Computed values

## orthorhombic ordered Hf₀.₅Zr₀.₅O₂ (Pmmn), (010) surface plane, 7.1 Å film
LAK results
conduction band minimum below the vacuum level: 2.12 eV

## triclinic Cd₈S₃Se₅Te₄Zn₄ (P1)
HSE06@PBE results
calculated VBM–CBM gap: 1.51 eV